HSE03 predicts that a neutral Ba monovacancy in Ba<sub>6</sub>Pt<sub>2</sub>Au in P-31m (27 atoms/cell) (remark: doubtful) has a mean density of states in a window of roughly ±0.4 eV centred on E<sub>F</sub> of 0.574 states/eV per atom.
SOGGA predicts that CdZnSn<sub>2</sub>Sb<sub>4</sub> in Ama2 has a mean density of states in a window of roughly ±0.4 eV centred on E<sub>F</sub> of 0.183 states/eV per atom.
hybrid DFT (HSE06) gives a neutral Sc monovacancy (5-fold site) in Sc<sub>8</sub>P<sub>3</sub>Te<sub>3</sub>S in R-3m (30 atoms/cell) a mean density of states in a window of roughly ±0.4 eV centred on E<sub>F</sub> of 0.405 states/eV per atom.
r2SCAN+SOC gives Ag4Zn3 in P6/mmm (remark: doubtful: the cell's symmetry or starting geometry may have kept it from a lower structure) a mean density of states in a window of roughly ±0.4 eV centred on E<sub>F</sub> of 0.317 states/eV per atom.